First-principles data

AlBa2F9Zn (Pnma, no. 62) was studied in DFT-r2SCAN, where its density equals 4.95 g/cm³, its energy above competing phases equals 5 meV/atom and its cohesive energy equals 5.08 eV/atom. The (512) surface of Ga2S3 (C2/m) was studied in DFT-r2SCAN (remark: perhaps lowered by a distortion), where its surface energy equals 0.35 J/m2.